DFT (r2SCAN) predicts that Ca₂CuZn₄Si₃ (space group #115) has a shear modulus of 35.6 GPa and a universal anisotropy index of 0.95.

DFT (r2SCAN) gives TiMoCrMn (space group F-43m) a shear modulus of 65.5 GPa, a Young's modulus of 177 GPa and a universal anisotropy index of 1.3.